DFT results

PBE+D3(BJ) gives a sheet of TaWS4 (Cm) (1 layer) a work function φ of 5.84 eV.

LDA predicts that a (10-10)-oriented surface of CoNi₂Si₆ (P-3m1, no. 164) (d_slab = 9.9 Å) has a work function φ of 4.92 eV.

GGA-PBEsol gives a (001)-oriented surface of LiNiO₂ (I4₁/amd, no. 141) (d_slab = 4.2 Å) a work function φ of 5.49 eV.

GGA-PBEsol predicts that a (0001)-oriented surface of LuAl₃ (P6₃/mmc, no. 194) (d_slab = 9.2 Å) has a work function φ of 4.07 eV.

GGA-PBEsol gives a Nb_V center in a sheet of VSe₂ (doped with 25% niobium, biaxially strained in-plane by +1.5%) (remark: not the ground state) a work function φ of 5.02 eV.

GGA-PBEsol predicts that a thin film exposing the (110) face of Cu (with a thickness of about 9 Å) has a work function φ of 4.48 eV.

optB88-vdW gives a (11-20)-oriented surface of PtCuAl₄ (R-3m, no. 166) (d_slab = 6.2 Å) a work function φ of 4.74 eV.

GGA-PBE gives the (0001) surface of WRh3 (P63/mmc) (10.8 Å film) a work function φ of 4.98 eV.

LDA predicts that a (100)-oriented surface of SrLaCuO₄ (I4mm, no. 107) (d_slab = 5.7 Å) has a work function φ of 4.66 eV.

LDA gives the (10-10) surface of NiAs-type NiTe (P63/mmc) (13.8 Å film) a work function φ of 4.85 eV.

GGA-PBE predicts that a (001)-oriented surface of Na₄IrO₄ (I4/m, no. 87) (d_slab = 7.0 Å) has a work function φ of 3.28 eV.

vdW-DF-C09 gives the (10-10) surface of Au5CuSn6 (P-3m1) (3.7 Å film) a work function φ of 4.33 eV.